DFT results

Si0.28125Ge0.71875/Si0.6875Ge0.3125 on Si0.5Ge0.5(001) | HSE06 + SOC | conduction band step from Si0.28125Ge0.71875 to Si0.6875Ge0.3125: -0.319 eV | valence band step from Si0.6875Ge0.3125 to Si0.28125Ge0.71875: 0.341 eV | calculated bandgap of Si0.28125Ge0.71875: 0.870 eV | calculated bandgap of Si0.6875Ge0.3125: 0.893 eV